Calculations on zinc-blende SiC with PET-MAD-S 1.6 (machine-learned potential) yield an energy relative to the P63mc (form 1) phase of -4.83 meV/atom.

Calculations on 4H-ZnS (No. 186) (started as P63mc (form 2)) with PET-OMat-S (machine-learned potential) yield an energy relative to the P63mc (form 1) phase of 0.75 meV/atom.